compound; case; functional; remark; core-level Si 2p3/2 binding energy (from the vacuum level of the adsorbate-free surface, calibrated to one measured line) [eV]; core-level Si 2p3/2 binding-energy shift (relative to the substrate's own line) [eV]
clean Si(100)-p(2×2) with buckled dimers; "surface Si atom (bonded to 3 Si, and to S of the adsorbate; 0.3 Å below the adsorbate-free surface's top heavy atom) beside reacted SF4 (split into FS (on Si) and 3 × F (on Si)), areal coverage of 0.85 per square nanometer"; PBEsol ΔSCF on r2SCAN+rVV10 geometries; "its lab check passed, but had no case like this; other products may be lower"; 104.63; 0.29